tetragonal ScCrRu2C (#123) | r2SCAN meta-GGA | unsigned quadrupole coupling constant (QCC) of Cr 31.2 MHz | highest nuclear quadrupole resonance frequency of chromium 15.6 MHz | EFG V_zz (Ru) 6.70 ×10²¹ V/m² | EFG asymmetry parameter η at the Ru site 0.86 | unsigned quadrupole coupling constant (QCC) of Ru 74.6 MHz | highest nuclear quadrupole resonance frequency of ruthenium 20.2 MHz
BaAgIn2Pb (I4mm) | r2SCAN meta-GGA | wavelength of the dip in R(λ) 560 nm | dip reflectance 58 %
orthorhombic PtCuAl (#43) | r2SCAN meta-GGA | n(Pt 5d) per atom summed over filled states 9.1 | occupied Pt 5d band centre relative to E_F -4.13 eV | n(Cu 3d) per atom summed over filled states 9.7 | occupied Cu 3d band centre relative to E_F -3.30 eV | n(Al 3p) per atom summed over filled states 2.3 | occupied Al 3p band centre relative to E_F -4.75 eV
rhombohedral Ca2ZnMoO6 (#146) | r2SCAN meta-GGA | distance between the nearest molybdenum and oxygen atoms 1.87 angstrom | distance between the nearest zinc and oxygen atoms 2.01 angstrom | distance between the nearest calcium and oxygen atoms 2.30 angstrom